First-principles data

monoclinic copper bismuth oxide CuBiO$_{2}$ in P2$_{1}$/m, (001) biaxial strain, ε$_{∥}$ = -2.25%, ε$_{⊥}$ = 0
functional: PET-OMAD-S (machine-learned potential)
energy relative to the unstrained structure: 7.385 meV/atom
direction-averaged in-plane stress σ$_{ip}$ (positive for tension): -3.471 GPa

RuBi2O6 in C2/m, +1.6% biaxial strain in the (100) plane, other dimensions held
functional: SevenNet-0 (machine-learned potential)
energy relative to the unstrained structure: 4.937 meV/atom
direction-averaged in-plane stress σ$_{ip}$ (positive for tension): 3.429 GPa

monoclinic titanium hafnium niobium oxide TiHf$_{2}$NbO$_{8}$ in Cm, uniaxial strain ε = -2.4% along [001]
functional: r²SCAN
energy relative to the unstrained structure: 6.106 meV/atom
uniaxial stress (tension positive): -5.903 GPa

trigonal strontium niobium oxide SrNb$_{2}$O$_{6}$ in P$\bar{3}$1m, (0001) in-plane biaxial strain of -1.6%
functional: GGA-PBEsol
energy relative to the unstrained structure: 7.190 meV/atom
direction-averaged in-plane stress σ$_{ip}$ (positive for tension): -4.923 GPa

TiMoCo6 in P-6m2, -1% biaxial strain in the (0001) plane
functional: EAM (force field)
energy relative to the unstrained structure: 2.396 meV/atom
direction-averaged in-plane stress σ$_{ip}$ (positive for tension): -3.194 GPa

cubic Ca$_{3}$GeO$_{5}$ in P$\bar{4}$3m, (001) in-plane biaxial strain of -1.5%
functional: GGA-PBEsol
energy relative to the unstrained structure: 1.976 meV/atom
direction-averaged in-plane stress σ$_{ip}$ (positive for tension): -1.394 GPa

rhombohedral SrB$_{2}$PbO$_{6}$ in R$\bar{3}$, (0001) in-plane biaxial strain of +3%
functional: MACE-MPA-0 (machine-learned potential)
energy relative to the unstrained structure: 13.54 meV/atom
direction-averaged in-plane stress σ$_{ip}$ (positive for tension): 5.380 GPa

rhombohedral Cd$_{3}$Hg$_{2}$SSe$_{4}$ in R3m, uniaxial strain ε = +1% along [0001]
functional: GGA-PBEsol
energy relative to the unstrained structure: 0.469 meV/atom
uniaxial stress (tension positive): 0.590 GPa

monoclinic GeSi$_{5}$ in P2/c, (001) in-plane biaxial strain of +3%
functional: r²SCAN
energy relative to the unstrained structure: 19.31 meV/atom
direction-averaged in-plane stress σ$_{ip}$ (positive for tension): 4.836 GPa

trigonal Mo-Ru-Co compound MoRu$_{6}$Co$_{3}$ in P3m1, (10$\bar{1}$0) in-plane biaxial strain of +3%
functional: SevenNet-l3i5 (machine-learned potential)
energy relative to the unstrained structure: 26.73 meV/atom
direction-averaged in-plane stress σ$_{ip}$ (positive for tension): 7.611 GPa

rhombohedral Zn$_{4}$Hg$_{3}$Se$_{3}$Te$_{4}$ in R3m, (0001) in-plane biaxial strain of -2%
functional: SG4
energy relative to the unstrained structure: 6.000 meV/atom
direction-averaged in-plane stress σ$_{ip}$ (positive for tension): -1.672 GPa

monoclinic Pd-In-Ga compound Pd$_{4}$InGa$_{5}$ in Cm, [010]–[100] shear strain: +2.25%
functional: PET-OMat-S (machine-learned potential)
energy relative to the unstrained structure: 0.765 meV/atom
stress in shear: 0.639 GPa